First-principles data

Compound; System; Theory; Remark; Result
aqueous-phase scission of the tantalum–oxygen bond in TaO(OH)2-OTaO(OH)2 (a molecular model for Ta2O5) by the HF2⁻ ion; 6 further explicit waters, etchant at 1 mol/L, a path on which the metal first binds the new group; LC-ωPBE-D3(BJ)/SMD//B3LYP-D4; "this method missed its lab check; includes the metal's uptake of water; the metal may hold too few waters; forms with a further bridge, which can be much lower, were left out"; "Gibbs energy of the reactant complex relative to the separated reactants (25 °C) -121.1 kJ/mol; Gibbs energy of the first transition state relative to the separated reactants (Ta-F forms, 25 °C) -75.7 kJ/mol; Gibbs energy of the first intermediate relative to the separated reactants (with the bond whole and a new group other than water on the metal, 25 °C) -137.7 kJ/mol; Gibbs energy of the second transition state relative to the separated reactants (Ta-F forms and 2 H transfers, 25 °C) -98.5 kJ/mol; Gibbs energy of the second intermediate relative to the separated reactants (with the bond whole and a new group other than water on the metal, 25 °C) -173.4 kJ/mol; Gibbs energy of the third transition state relative to the separated reactants (H transfer, 25 °C) -133.1 kJ/mol"
aqueous-phase scission of the silicon–oxygen bond in Si(OH)2F-OSi(OH)3 (a molecular model for SiO2) by the H2F3⁻ ion; 3 further explicit waters, etchant at 1 mol/L, associative path; PBE0-D3(BJ)/SMD//B3LYP-D4; this method missed its lab check; Gibbs energy of the reactant complex relative to the separated reactants (25 °C) -12.0 kJ/mol
F⁻-mediated scission of the Si–O bond of Si(C6H5)(OH)2-OSiH3, a cluster model of a low-κ film or a silane monolayer, in water; 3 further explicit waters, etchant at 1 mol/L, associative path; ωB97M-V/C-PCM//B3LYP-D4; this method missed its lab check; "Gibbs energy of the reactant complex relative to the separated reactants (25 °C) 7.1 kJ/mol; Gibbs energy of the first transition state relative to the separated reactants (Si-F forms, 25 °C) 34.8 kJ/mol; Gibbs energy of the intermediate relative to the separated reactants (adduct, 25 °C) 25.7 kJ/mol; Gibbs energy of the second transition state relative to the separated reactants (Si-O breaks, 25 °C) 55.3 kJ/mol; Gibbs energy of the product complex relative to the separated reactants (25 °C) 25.6 kJ/mol"
the aqueous cleavage of the Sn-O bond of Sn(CH3)2(OH)-OSn(OH)2CH3 (a cluster model of a tin-oxo resist) by HF2⁻; 3 further explicit waters, etchant at 1 mol/L, a path on which the metal first binds the new group; PBE0-D3(BJ)/SMD//B3LYP-D4; "this method missed its lab check; includes the metal's uptake of water; the metal may hold too few waters; forms with a further bridge, which can be much lower, were left out"; "Gibbs energy of the reactant complex relative to the separated reactants (25 °C) 12.9 kJ/mol; Gibbs energy of the first transition state relative to the separated reactants (Sn-F forms and H transfer, 25 °C) 20.3 kJ/mol; Gibbs energy of the first intermediate relative to the separated reactants (with the bond whole and a new group other than water on the metal, 25 °C) -10.6 kJ/mol; Gibbs energy of the second intermediate relative to the separated reactants (with the bond whole and a new group other than water on the metal, 25 °C) -27.4 kJ/mol; Gibbs energy of the third transition state relative to the separated reactants (2 H transfers, 25 °C) 10.6 kJ/mol; Gibbs energy of the third intermediate relative to the separated reactants (with the bond whole and a new group other than water on the metal, 25 °C) -26.7 kJ/mol"
the aqueous cleavage of the Si-O bond of Si(OH)3-OB(OH)3⁻ (a cluster model of borosilicate glass) by two HF; 3 further explicit waters, etchant at 1 mol/L, its parts already together, associative path; PBE0-D3(BJ)/SMD//B3LYP-D4; this method missed its lab check; "Gibbs energy of the reactant complex relative to the separated reactants (25 °C) -16.5 kJ/mol; Gibbs energy of the first transition state relative to the separated reactants (Si-F forms, 25 °C) 32.8 kJ/mol; Gibbs energy of the first intermediate relative to the separated reactants (adduct, 25 °C) 26.5 kJ/mol; Gibbs energy of the second transition state relative to the separated reactants (H transfer, 25 °C) 51.7 kJ/mol; Gibbs energy of the second intermediate relative to the separated reactants (adduct, 25 °C) 3.0 kJ/mol; Gibbs energy of the third transition state relative to the separated reactants (Si-O breaks, 25 °C) 12.8 kJ/mol"
hydrolysis of the Si–O bond of Si(CH3)2(OH)-OH (a low-k organosilicate cluster model) in aqueous solution; 3 further explicit waters, in pure water, associative path; DLPNO-CCSD(T)/CBS//B3LYP-D4 plus ωB97M-V/SMD solvation; this method missed its lab check; "Gibbs energy of the reactant complex relative to the separated reactants (25 °C) 14.5 kJ/mol; Gibbs energy of the first transition state relative to the separated reactants (Si-O forms and 3 H transfers, 25 °C) 140.7 kJ/mol; Gibbs energy of the first intermediate relative to the separated reactants (adduct, 25 °C) 124.5 kJ/mol; Gibbs energy of the second intermediate relative to the separated reactants (adduct, 25 °C) 146.9 kJ/mol; Gibbs energy of the third intermediate relative to the separated reactants (adduct, 25 °C) 125.5 kJ/mol; Gibbs energy of the fourth transition state relative to the separated reactants (Si-O breaks and 3 H transfers, 25 °C) 139.4 kJ/mol"
the aqueous cleavage of the Ge-O bond of Ge(OGeH3)2(OH)-OGeH3 (a cluster model of GeO2) by water; 3 further explicit waters, in pure water, associative path; ωB97M-V/SMD//B3LYP-D4; this method missed its lab check; "Gibbs energy of the reactant complex relative to the separated reactants (25 °C) 10.0 kJ/mol; Gibbs energy of the first transition state relative to the separated reactants (Ge-O forms and 2 H transfers, 25 °C) 67.6 kJ/mol; Gibbs energy of the first intermediate relative to the separated reactants (adduct, 25 °C) 35.2 kJ/mol; Gibbs energy of the second intermediate relative to the separated reactants (adduct, 25 °C) 33.9 kJ/mol; Gibbs energy of the second transition state relative to the separated reactants (Ge-O breaks, 25 °C) 34.3 kJ/mol; Gibbs energy of the product complex relative to the separated reactants (25 °C) 21.2 kJ/mol"
aqueous oxidation of the Si-Si bond of SiF3-SiH2BH3⁻ (a cluster model of boron-doped silicon) by peracetic acid; 3 further explicit waters, etchant at 1 mol/L, multistep oxidation; ωB97M-V/SMD//B3LYP-D4; this method missed its lab check; "Gibbs energy of the reactant complex relative to the separated reactants (25 °C) 22.8 kJ/mol; Gibbs energy of the intermediate relative to the separated reactants (adduct, 25 °C) 54.1 kJ/mol; Gibbs energy of the second transition state relative to the separated reactants (Si-O forms, Si-Si breaks, O-O breaks and H transfer, 25 °C) 71.6 kJ/mol; Gibbs energy of the product complex relative to the separated reactants (25 °C) -502.4 kJ/mol"
oxidation of the Si–Ge linkage in the SiGe model compound SiF3–Ge(GeH3)3 with AcOOH in H2O; 3 further explicit waters, etchant at 1 mol/L, multistep oxidation; LC-ωPBE-D3(BJ)/SMD//B3LYP-D4; this method missed its lab check; "Gibbs energy of the reactant complex relative to the separated reactants (25 °C) 28.4 kJ/mol; Gibbs energy of the first transition state relative to the separated reactants (Si-O forms and H transfer, 25 °C) 35.3 kJ/mol; Gibbs energy of the first intermediate relative to the separated reactants (adduct, 25 °C) 27.7 kJ/mol; Gibbs energy of the second transition state relative to the separated reactants (Si-O forms, 25 °C) 52.2 kJ/mol; Gibbs energy of the second intermediate relative to the separated reactants (adduct, 25 °C) 24.5 kJ/mol; Gibbs energy of the third transition state relative to the separated reactants (Ge-O forms, Si-Ge breaks and O-O breaks, 25 °C) 55.3 kJ/mol"
Si–O bond cleavage by aqueous OH⁻ in the low-k organosilicate cluster model Si(CH3)(OH)2-OSiH3; 2 further explicit waters, etchant at 1 mol/L, associative path; ωB97M-V/SMD//B3LYP-D4; this method missed its lab check; "Gibbs energy of the reactant complex relative to the separated reactants (25 °C) -16.5 kJ/mol; Gibbs energy of the first transition state relative to the separated reactants (Si-O forms, 25 °C) 38.0 kJ/mol; Gibbs energy of the intermediate relative to the separated reactants (adduct, 25 °C) 16.3 kJ/mol; Gibbs energy of the second transition state relative to the separated reactants (Si-O breaks, 25 °C) 26.1 kJ/mol; Gibbs energy of the product complex relative to the separated reactants (25 °C) -23.2 kJ/mol"
NH3-promoted aqueous hydrolysis of the Si–H bond in a Si(SiH3)F2-H cluster representing silicon; 3 further explicit waters, etchant at 1 mol/L, associative path; ωB97M-V/C-PCM//B3LYP-D4; this method missed its lab check; "Gibbs energy of the reactant complex relative to the separated reactants (25 °C) 27.6 kJ/mol; Gibbs energy of the first transition state relative to the separated reactants (Si-O forms and 2 H transfers, 25 °C) 29.8 kJ/mol; Gibbs energy of the intermediate relative to the separated reactants (adduct, 25 °C) -14.8 kJ/mol; Gibbs energy of the second transition state relative to the separated reactants (Si-H breaks and H transfer, 25 °C) 42.4 kJ/mol; Gibbs energy of the product complex relative to the separated reactants (25 °C) -94.7 kJ/mol"
cleavage of the Si–O bond in Si(CH3)2(OH)-OSi(OH)3, a molecular model of low-k organosilicate glass, by aqueous H3PO4 + H3O⁺; 3 further explicit waters, etchant at 1 mol/L, its parts already together, associative path; r2SCAN-D4/SMD//B3LYP-D4; this method missed its lab check; "Gibbs energy of the reactant complex relative to the separated reactants (25 °C) 11.6 kJ/mol; Gibbs energy of the first transition state relative to the separated reactants (Si-O forms, 25 °C) 61.7 kJ/mol; Gibbs energy of the intermediate relative to the separated reactants (adduct, 25 °C) 51.3 kJ/mol; Gibbs energy of the second transition state relative to the separated reactants (Si-O breaks and 2 H transfers, 25 °C) 94.8 kJ/mol; Gibbs energy of the product complex relative to the separated reactants (25 °C) 14.1 kJ/mol"